Computed values

| formula | symmetry | theory | result |
|---|---|---|---|
| YbCu2 | Fd-3m | DFT-r2SCAN | calculated density 10.07 g/cm3; signed distance to the hull of all other phases (positive above) 33 meV atom⁻¹; Fermi-level density of states 0.80 per eV per atom |
| Ba3Ga2N4 | Pnna | TASK | TASK-calculated energy separation between the lowest direct gap and the fundamental gap 0.14 eV |
| NaLaHf2O6 | Pmn21 | DFT-r2SCAN | B0 162 GPa |
| Mg3Ti2C | P63/mmc | DFT-r2SCAN | ΔEf -0.4 eV per atom |
| NaBeAsO4 | I-4 | DFT-r2SCAN | net magnetic moment μ 0.0 μB per atom |
| Rb2SrCa6 | P-3m1 | r²SCAN+rVV10 | calculated density 1.82 g/cm3; signed distance to the hull of all other phases (positive above) 79 meV atom⁻¹; cohesive energy per atom 1.80 eV per atom; Fermi-level density of states 0.73 per eV per atom |
| NiGaSn | R-3m | RPA on RPBE's orbitals, for r²SCAN's lowest face | surface energy in the random phase approximation 1.04 J/m2 |
| Ag2MgSiS4 | I-42m | DFT-r2SCAN | B0 64 GPa |